We ran PBEsol on Rb2K2Ag2AsP (Pm) and found that its excess enthalpy over a mechanical mixture of P21/m RbKAgP and P21/m RbKAgAs is 0.639 meV per atom. When monoclinic V3Rh7 (C2/m, No. 12) is calculated with PBEsol, the theoretical bandgap energy is 0.00 eV. We ran PBEsol on a neutral vacant Mg site in hexagonal MgScAu2 (P63/mmc, No. 194) (simulation box of 32 atoms) and found that its N(E) within ~0.4 eV of E_F is 0.583 states/eV per atom. We ran PET-OMat-S (machine-learned potential) on the (100) surface of SrZnGa2Sn (Imm2) (8.9 Å film) and found that its E_surf is 0.48 J m⁻².